Simulation summary

Task: estimate the MS1 result for MoAs$_{2}$(110) surface [No. 36] (9.3 Å film) (remark: doubtful: it includes the strain energy of another functional's geometry).
Answer: surface energy 1.64 J/m2

Task: estimate the EAM (force field) result for the (100) surface of ZrPd2Al5 [I4/mmm] (4.1 Å film).
Answer: surface energy 1.21 J/m2

Q: What does r2SCAN give for Sn$_{2}$Pt(100) surface [No. 14] (12.1 Å film)?
A: The surface energy is 0.87 J/m2.

Q: What does HSE06 give for the (10-10) surface of FeIrGa [P-62m] (16.4 Å film) (remark: doubtful: it includes the strain energy of another functional's geometry)?
A: The surface energy is 1.96 J/m2.

Q: What does vdW-DF3-opt2 give for the (110) surface of Pb2CdSeTe2 [C2/m] (8.3 Å film) (remark: doubtful: it includes the strain energy of another functional's geometry)?
A: The surface energy is 0.35 J/m2.

Q: What does PET-OMat-S (machine-learned potential) give for the (10-10) surface of Sc6MnAs2 [P-62m] (18.7 Å film)?
A: The surface energy is 0.91 J/m2.

Q: What does PBEsol give for CdSr$_{2}$Sb$_{2}$(100) surface [No. 36] (9.5 Å film)?
A: The surface energy is 0.78 J/m2.

Q: What does PBEsol give for Sr$_{3}$BaSb$_{2}$O(100) surface [No. 107] (7.4 Å film)?
A: The surface energy is 0.80 J/m2.

Task: estimate the PBEsol result for Bi$_{2}$Mg$_{2}$Ba(101) surface [No. 139] (4.4 Å film).
Answer: surface energy 0.50 J/m2

Q: What does PET-OMAD-S (machine-learned potential) give for CuPd$_{7}$As$_{2}$(100) surface [No. 139] (7.9 Å film)?
A: The surface energy is 1.26 J/m2.

Q: What does r²SCAN+rVV10 give for AlCr$_{2}$B$_{2}$ MAB phase(100) surface (4.4 Å film) (remark: doubtful: it includes the strain energy of another functional's geometry)?
A: The surface energy is 3.45 J/m2.

Q: What does LDA give for Zn$_{2}$CdTe$_{3}$(100) surface [No. 36] (6.6 Å film) (remark: doubtful: it includes the strain energy of another functional's geometry)?
A: The surface energy is 0.43 J/m2.

Q: What does HISS give for Cd$_{3}$Mg$_{2}$S$_{3}$Se$_{2}$(100) surface [No. 44] (8.3 Å film) (remark: doubtful: it includes the strain energy of another functional's geometry)?
A: The surface energy is 0.47 J/m2.

Task: estimate the PET-MAD-S 1.6 (machine-learned potential) result for the (010) surface of Ti2N2S [Cmc21] (5.9 Å film).
Answer: surface energy 1.27 J/m2

Q: What does PBEsol give for NiPt$_{3}$Co$_{4}$(010) surface [No. 71] (7.5 Å film)?
A: The surface energy is 2.59 J/m2.

Q: What does r2SCAN give for V$_{7}$Ge(100) surface [No. 139] (4.2 Å film)?
A: The surface energy is 2.40 J/m2.

Task: estimate the LDA result for VTi$_{3}$C$_{2}$N$_{2}$(010) surface [No. 12] (4.5 Å film) (remark: doubtful: it includes the strain energy of another functional's geometry).
Answer: surface energy 3.62 J/m2

Task: estimate the N12 result for SnZnNb$_{4}$C$_{2}$(11-20) surface [No. 187] (7.9 Å film) (remark: doubtful: it includes the strain energy of another functional's geometry).
Answer: surface energy 2.46 J/m2

Q: What does HSE06 give for Zn$_{9}$Mg$_{2}$Ca(100) surface [No. 12] (12.7 Å film) (remark: doubtful: it includes the strain energy of another functional's geometry)?
A: The surface energy is 0.91 J/m2.

Q: What does HSE06 give for Ir$_{2}$LaSrGe$_{4}$(010) surface [No. 38] (8.8 Å film) (remark: doubtful: it includes the strain energy of another functional's geometry)?
A: The surface energy is 1.19 J/m2.

Q: What does PET-MAD-S 1.6 (machine-learned potential) give for the (11-20) surface of beta-Nb2C [P-31m] (8.1 Å film)?
A: The surface energy is 3.18 J/m2.

Task: estimate the PBEsol result for In$_{5}$PAs$_{3}$Sb(010) surface [No. 44] (8.7 Å film).
Answer: surface energy 0.52 J/m2

Q: What does PET-OMAD-S (machine-learned potential) give for the (010) surface of Ba4Ag2N [P21/m] (3.8 Å film) (remark: doubtful: the cells may differ in a second way, such as a distortion that only some of them made, so their differences needn't come from the stated change)?
A: The surface energy is 0.26 J/m2.

Task: estimate the PBEsol result for the (001) surface of ScTi3 [Cmcm] (4.7 Å film).
Answer: surface energy 1.68 J/m2